First-principles data

r²SCAN+U run on rhombohedral LuCuO3 in R3c, No. 161 finished: energy of the lowest non-ferromagnetic order relative to the ferromagnetic state = -280 meV per magnetic atom
r2SCAN run on cubic Co6NiPt in Fm-3m, No. 225 finished: energy of the lowest non-ferromagnetic order relative to the ferromagnetic state = 134 meV per magnetic atom
r²SCAN+U run on orthorhombic dititanium trioxide (Ti2O3) in Immm, No. 71 finished: energy of the lowest non-ferromagnetic order relative to the ferromagnetic state = -118.7 meV per magnetic atom
r²SCAN+rVV10 run on trigonal Cu2Mo2Te5 in P-3m1, No. 164 (remark: the magnetic order is undecided) finished: energy of the lowest non-ferromagnetic order relative to the ferromagnetic state = 0.0 meV per magnetic atom
r²SCAN+U+rVV10 run on NaNi3O6 in C2/m (remark: the magnetic order is undecided) finished: energy of the lowest non-ferromagnetic order relative to the ferromagnetic state = 0.0 meV per magnetic atom
r2SCAN run on tetragonal MnRhAl2 in P4/mmm, No. 123 finished: energy of the lowest non-ferromagnetic order relative to the ferromagnetic state = 25 meV per magnetic atom
r2SCAN run on La6Gd2O11 in P63mc finished: energy of the lowest non-ferromagnetic order relative to the ferromagnetic state = -40 meV per magnetic atom
r²SCAN+U run on double perovskite Nd2CoMnO6 (remark: 4f moments left out) finished: energy of the lowest non-ferromagnetic order relative to the ferromagnetic state = 14 meV per magnetic atom
r²SCAN+rVV10 run on Hg2Ru2O7 in Fd-3m finished: energy of the lowest non-ferromagnetic order relative to the ferromagnetic state = -121 meV per magnetic atom
r2SCAN run on monoclinic BaMnSbSe4 in C2/m, No. 12 finished: energy of the lowest non-ferromagnetic order relative to the ferromagnetic state = -19 meV per magnetic atom
r²SCAN+U run on triclinic Ni2WO5 in P-1, No. 2 finished: energy of the lowest non-ferromagnetic order relative to the ferromagnetic state = -30 meV per magnetic atom
HSE06 run on cubic CsFeO2 in P2_13, No. 198 finished: energy of the lowest non-ferromagnetic order relative to the ferromagnetic state = -346 meV per magnetic atom
r²SCAN+U run on Co3MnO4 in Pmn21 (remark: the magnetic order is undecided) finished: energy of the lowest non-ferromagnetic order relative to the ferromagnetic state = -124 meV per magnetic atom
r2SCAN run on monoclinic CrHf3N5 in Cm, No. 8 finished: energy of the lowest non-ferromagnetic order relative to the ferromagnetic state = -7 meV per magnetic atom
r²SCAN+U run on triclinic Ni2InGaO5 in P-1, No. 2 finished: energy of the lowest non-ferromagnetic order relative to the ferromagnetic state = -48 meV per magnetic atom
r2SCAN run on tetragonal LiNbFe2P2 in P4/nmm, No. 129 finished: energy of the lowest non-ferromagnetic order relative to the ferromagnetic state = -33 meV per magnetic atom
r²SCAN+U run on orthorhombic CoFeVO5 in Pnma, No. 62 finished: energy of the lowest non-ferromagnetic order relative to the ferromagnetic state = -55.8 meV per magnetic atom
r2SCAN run on monoclinic CoPdS2 in C2, No. 5 finished: energy of the lowest non-ferromagnetic order relative to the ferromagnetic state = -84 meV per magnetic atom
r²SCAN+U run on triclinic LaNiInRuO6 in P-1, No. 2 finished: energy of the lowest non-ferromagnetic order relative to the ferromagnetic state = -14 meV per magnetic atom
r²SCAN+U run on triclinic NiFe2SiO6 in P-1, No. 2 finished: energy of the lowest non-ferromagnetic order relative to the ferromagnetic state = -126 meV per magnetic atom
r2SCAN run on Co19NiAl15 in I4 (remark: the magnetic order is undecided) finished: energy of the lowest non-ferromagnetic order relative to the ferromagnetic state = -1 meV per magnetic atom
r²SCAN+rVV10 run on FeTa2Te6 in C2/m finished: energy of the lowest non-ferromagnetic order relative to the ferromagnetic state = -35 meV per magnetic atom
r²SCAN+U run on monoclinic Cu2ZnMn(AsO4)2 in C2/m, No. 12 finished: energy of the lowest non-ferromagnetic order relative to the ferromagnetic state = -2 meV per magnetic atom
r2SCAN run on FeNi2Ge3 in Pnma finished: energy of the lowest non-ferromagnetic order relative to the ferromagnetic state = -65 meV per magnetic atom
r²SCAN+U run on monoclinic K9Co7O16 in P2, No. 3 finished: energy of the lowest non-ferromagnetic order relative to the ferromagnetic state = -215 meV per magnetic atom
r²SCAN+U run on cubic NaCu3Mg2Ru2O12 in Pn-3, No. 201 finished: energy of the lowest non-ferromagnetic order relative to the ferromagnetic state = -64 meV per magnetic atom
r2SCAN run on tetragonal Nb2Fe in P4_2/mnm, No. 136 finished: energy of the lowest non-ferromagnetic order relative to the ferromagnetic state = -43 meV per magnetic atom
r2SCAN run on rhombohedral Mg2InRuO6 in R3, No. 146 finished: energy of the lowest non-ferromagnetic order relative to the ferromagnetic state = -22 meV per magnetic atom
r2SCAN run on Sc3N in P-3m1 finished: energy of the lowest non-ferromagnetic order relative to the ferromagnetic state = -32 meV per magnetic atom
r2SCAN run on rhombohedral AlMo3O6 in R-3, No. 148 (remark: the magnetic order is undecided) finished: energy of the lowest non-ferromagnetic order relative to the ferromagnetic state = -4 meV per magnetic atom
HSE06 run on monoclinic La2CuTiO6 in C2/c, No. 15 finished: energy of the lowest non-ferromagnetic order relative to the ferromagnetic state = -132 meV per magnetic atom
r²SCAN+rVV10 run on tetragonal Ba2Zn11Mn2As2Te6Se6 in P-4m2, No. 115 finished: energy of the lowest non-ferromagnetic order relative to the ferromagnetic state = -456 meV per magnetic atom